DFT results

At the r²SCAN level, Ga6NSb5 (space group Cm) shows a ρ of 5.670 g cm⁻³, a ⟨dNN⟩ of 2.415 angstrom, a unit-cell parameter a of 15.52 angstrom, a unit-cell parameter b of 4.165 angstrom, a c lattice constant of 9.833 angstrom and a conventional unit-cell parameter β of 106.4 degrees.
At the GGA-PBE level, Ba2ZnSeO6 (space group Fm-3m) shows a ρ of 6.438 g cm⁻³, a ⟨dNN⟩ of 2.102 angstrom, a unit-cell parameter a of 8.099 angstrom and an average distance from the Se site to its 6 nearest neighbors of 1.872 angstrom.
According to GGA-PBE, GeTiO4 (space group P-421m) has a ρ of 4.988 g cm⁻³, a ⟨dNN⟩ of 1.923 angstrom, a unit-cell parameter a of 4.551 angstrom, a c lattice constant of 5.931 angstrom and an average distance from the Ge site to its 6 nearest neighbors of 1.927 angstrom.
At the GGA-PBEsol level, fluorite-type AuGa2 (remark: doubtful) shows a ρ of 9.928 g cm⁻³.